{"formula": "the reaction HCOOH* → HCO* + OH* on Mo(110) precovered with 1.8 CH2CHCHCH2 per nm²", "case": "1.12 nm² cell", "xc": "harmonic transition-state theory on RPBE//rev-vdW-DF2", "remark": "the layer has a lower arrangement that the search missed", "log10 of the forward rate constant in s⁻¹ at 200 °C": 11.9, "log10 of the forward rate constant in s⁻¹ at 300 °C": 12.1, "log10 of the forward rate constant in s⁻¹ at 400 °C": 12.3, "lg(k_rev/s⁻¹) at 300 °C, site-normalised, unit coverages": -0.6}
{"formula": "a Si vacancy near the interface of Al2O3 on Si(001)", "case": "0.2 Å into the Si from interface 1, the upper (001) face of Si against Al2O3, at a site bonded to 2 O + 2 Si", "xc": "TASK", "remark": "one site in one model; one charge is only metastable; includes a wider rearrangement of the stack; the carrier is trapped on other atoms nearby; its rebonding leaves an atom further out short of a bond; the same calculation in HSE06 missed its lab check", "defect level (0/-2) above EV of silicon [eV]": 1.65}
{"formula": "tetragonal (P42/nmc) Hf0.25Zr0.75O2 with La on 6.25% of the cation sites and compensating vacancies on 1.56% of the O sites", "case": "stress-free, one quasi-random Zr23Hf7La2O63 cell", "xc": "r2SCAN+rVV10", "remark": "this method missed its lab check", "energy relative to the polar o-phase (Pca2_1) [meV per formula unit]": 10.9}
{"formula": "N(CH3)2* dissociation to CH3NCH2* + H* over Si-precovered, Si-terminated Mo3Si(110) (11.8 adatoms/nm²)", "case": "1.35 nm² cell", "xc": "rev-vdW-DF2", "remark": "this method missed its lab check on clean surfaces' barriers; the barrier may be too low, as DFT didn't follow the whole path", "coverage-induced shift of the transition-state energy from its clean-surface value, both relative to the gas phase [eV]": 0.40}
{"formula": "alpha-quartz silicon dioxide", "sg": "#154", "case": "F_O-V_O complex, net spin 1 μB at charge 0 and 0 μB at charge -1, in a metastable form at charge 0", "xc": "HISS", "remark": "it has rearranged away from the named sites; one vibration describes it poorly; such values missed their lab check", "dimensionless Huang–Rhys coupling constant S for the defect relaxing in charge state 0 from its charge -1 geometry": 110, "effective phonon energy at charge 0, 0/-1 configuration coordinate [meV]": 22, "dimensionless Huang–Rhys coupling constant S for the defect relaxing in charge state -1 from its charge 0 geometry": 92, "effective phonon energy at charge -1, 0/-1 configuration coordinate [meV]": 36, "emission FWHM at 0 K for hole capture in charge state -1 [eV]": 0.67}
{"formula": "NbSi2 (niobium disilicide)", "sg": "#180", "case": "cleavage fracture on (0001) planes, C40 structure", "xc": "r2SCAN meta-GGA", "remark": "this method missed its lab check; r2SCAN probably overstates the clean faces' magnetism; leaves out plastic flow and lattice trapping", "Griffith critical stress intensity factor K_Ic [MPa m^0.5]": 1.39}
{"formula": "monoclinic P21/c Hf0.5Zr0.5O2 with 3.12% cation-site Sr doping and 1.56% of O sites vacant for charge compensation", "case": "clamped to the polar phase's (001) plane at -1% biaxial strain, in its own lowest orientation, one quasi-random Zr16Hf15SrO63 cell", "xc": "HSE06 on r2SCAN+rVV10 geometries", "remark": "not checked against measurements", "energy of the highest filled state with respect to the polar Pca2_1 film's, with the anions as the alignment reference [eV]": -0.04, "conduction-band offset relative to the polar Pca21 film (anion-aligned) [eV]": 0.11}
{"formula": "BaF2 (barium fluoride)", "sg": "#225", "case": "fluorite-type structure, in shear on (001) along [100], other stresses relaxed", "xc": "r2SCAN meta-GGA", "relative change in shear-plane spacing at 21% shear strain [%]": 1.2, "relative change in shear-plane spacing at 24.5% shear strain [%]": 2.0, "relative change in shear-plane spacing at 28% shear strain [%]": 3.0}
{"formula": "a-Ga-Zn-O (cation ratio Ga:Zn = 5:1)", "case": "Ga atom (bonded to 4 O at 1.81 to 1.88 Å) (the highest in coupling of 3 such), defect-free, quenched sample 5", "xc": "LAK on r2SCAN geometries", "remark": "such values missed their lab check; a learned potential made the glass", "C_Q(⁷¹Ga) [MHz]": 22.8}
{"formula": "a-In-Ga-O (cation ratio In:Ga = 2:1)", "case": "O atom (bonded to 2 In and 1 Ga; 3.81 Å from the defect) at interstitial H (charge -1; as a hydroxyl; nearest metals Ga at 2.4 Å, In at 2.5 Å, In at 2.6 Å, In at 2.6 Å and In at 2.9 Å)", "xc": "r2SCAN meta-GGA", "remark": "such values missed their lab check; a learned potential made the glass; it may ionize in a larger cell; metals trap two of the electrons, and in HSE06 such forms are almost never as stable as charge +1", "¹⁷O quadrupolar coupling constant C_Q [MHz]": 4.79, "quadrupole asymmetry parameter η": 0.24}
{"formula": "GaN(10-10), with one NH2 on each top Ga and one H on each top N, after adsorbing 8.1 HF per nm²", "case": "0.99 nm² cell", "xc": "r2SCAN+rVV10", "change in vacuum level on surface modification, aligned to the potential in the slab interior [eV]": -0.86}
{"formula": "gaseous SiF2(SH)", "case": "name: difluoro(sulfanyl)silicon", "xc": "G0W0@ωB97X-D3(BJ)//ωB97X-D3(BJ)", "remark": "not checked against measurements", "electron binding energy of occupied level 1, numbered downward from the highest with degenerate levels taken together [eV]": 9.5, "electron binding energy of occupied level 2, numbered downward from the highest with degenerate levels taken together [eV]": 10.9, "electron binding energy of occupied level 3, numbered downward from the highest with degenerate levels taken together [eV]": 11.1, "electron binding energy of occupied level 4, numbered downward from the highest with degenerate levels taken together [eV]": 13.1, "electron binding energy of occupied level 5, numbered downward from the highest with degenerate levels taken together [eV]": 13.7, "electron binding energy of occupied level 6, numbered downward from the highest with degenerate levels taken together [eV]": 14.9}
{"formula": "WSi2 (tungsten disilicide)", "sg": "#139", "case": "interstitial S (S_i) diffusion, in the fastest direction, within the (001) plane, under 1 bar each of H2S and H2, as if the solution stayed dilute and no compound formed", "xc": "PBEsol + harmonic transition-state theory on rescaled r2SCAN geometries and vibrations", "remark": "not checked against measurements", "log₁₀[Φ/(atoms m⁻¹ s⁻¹)] at 100 °C": -86.6, "log₁₀[Φ/(atoms m⁻¹ s⁻¹)] at 400 °C": -39.3, "log₁₀[Φ/(atoms m⁻¹ s⁻¹)] at 800 °C": -17.2}
{"formula": "the reaction Ru(CH2CHCHCH2)(PhEt)* → Ru(cyclo[C(CHCH3)CHCHCHCHCH])(CH2CHCHCH2)* + H* on Ru(0001) precovered with 10.1 H per nm²", "case": "1.59 nm² cell, PhEt: ethylbenzene", "xc": "harmonic transition-state theory on rev-vdW-DF2", "remark": "this method missed its lab check on clean surfaces' barriers; an adsorbate's ring lies on the surface, and has nearly left its metal; the search may have missed a lower arrangement of the layer; may be too fast, as any rise to the separated fragments isn't counted", "log10 of the forward rate constant in s⁻¹ at 200 °C": 9.0, "log10 of the forward rate constant in s⁻¹ at 300 °C": 9.6, "log10 of the forward rate constant in s⁻¹ at 400 °C": 10.0}
{"formula": "theta-aluminum oxide", "sg": "#12", "case": "Ga_Al-H_i complex, charge 0, spin 1/2, on the Al site with 4 O at a mean 1.77 Å, about C1 symmetry, nucleus: Al with 6 O at 1.82 to 2.02 Å, 4.32 Å from the atom with the most spin", "xc": "DD-PBE0 on HSE06 geometries", "remark": "this charge is never the stable one", "aluminum-27 nuclear quadrupole coupling eQV_zz/h [MHz]": -5.24, "spin-up minus spin-down electron count in the atom's Voronoi cell [electrons]": 0.005}
{"formula": "gas-phase Ni(CO)3 + HF → NiHF(CO)3 oxidative addition transition state", "case": "singlet path", "xc": "ωB97X-D3(BJ)", "breaking F–H bond length [Å]": 1.64, "Mayer bond order for the F-H bond being cleaved": 0.16, "r(Ni–F) for the bond being formed [Å]": 1.93, "Mayer bond order of the forming Ni-F bond": 0.56, "r(Ni–H) for the bond being formed [Å]": 1.42, "Mayer bond order of the forming Ni-H bond": 0.67}